Q: What does optB88-vdW//rev-vdW-DF2 give for the reaction SiSiSi* → Si2* + Si* on Ru(10-15) (remark: not checked against measurements; an adsorbate's atoms are at most weakly bonded to each other)?
A: The reaction energy (each species adsorbed separately) is -0.22 eV.

Task: estimate the optB88-vdW//rev-vdW-DF2 result for the reaction Mo(CH2CHCH2)Cp(CO)2* + O* → MoCp(CO)2* + CH2CH(CH2)O* on Mo(110) (remark: this method puts whole depositions too far uphill).
Answer: reaction energy (each species adsorbed separately) 0.57 eV